Within SevenNet-0 (machine-learned potential), ordered Mg0.2Hg0.4Zn0.4Te [Imm2, orthorhombic] (remark: without LO-TO splitting) is found to have a highest-frequency Γ mode without LO–TO splitting of 260 cm⁻¹.
Within PBEsol, Sn2InMg7 [I4/mmm, tetragonal] (remark: without LO-TO splitting) is found to have a highest-frequency Γ mode without LO–TO splitting of 259 cm⁻¹.
PdAu4Ag4 [I4/mmm] was studied in EAM (force field) (remark: without LO-TO splitting), where its highest-frequency Γ mode without LO–TO splitting equals 156 cm⁻¹.
NiRuW2 [I4/mmm, tetragonal] was studied in PBEsol (remark: without LO-TO splitting), where its highest-frequency Γ mode without LO–TO splitting equals 253 cm⁻¹.
Ga4AlP4Sb [Cm] was studied in SevenNet-l3i5 (machine-learned potential) (remark: without LO-TO splitting), where its highest-frequency Γ mode without LO–TO splitting equals 402 cm⁻¹.
Nb3TiCN3 [R3m, rhombohedral] was studied in SevenNet-0 (machine-learned potential) (remark: without LO-TO splitting), where its highest-frequency Γ mode without LO–TO splitting equals 544 cm⁻¹.
Within PBEsol, Co2Ir [P-6m2, hexagonal] (remark: not the ground state; without LO-TO splitting) is found to have a highest-frequency Γ mode without LO–TO splitting of 285 cm⁻¹.
BaCoAuP [P4/nmm] was studied in SevenNet-l3i5 (machine-learned potential) (remark: without LO-TO splitting), where its highest-frequency Γ mode without LO–TO splitting equals 333 cm⁻¹.
InPtF6 [C2/m, monoclinic] was studied in optB88-vdW (remark: without LO-TO splitting), where its highest-frequency Γ mode without LO–TO splitting equals 498 cm⁻¹.
Within MACE-MPA-0 (machine-learned potential), RhSc2GeSi [C2/m, monoclinic] (remark: without LO-TO splitting) is found to have a highest-frequency Γ mode without LO–TO splitting of 383 cm⁻¹.
TaTiScO6 [P4_2nm, tetragonal] was studied in PBEsol (remark: without LO-TO splitting), where its highest-frequency Γ mode without LO–TO splitting equals 828 cm⁻¹.
Ga2In4Sr3 [C2/m, monoclinic] was studied in MACE-MPA-0 (machine-learned potential) (remark: without LO-TO splitting), where its highest-frequency Γ mode without LO–TO splitting equals 156 cm⁻¹.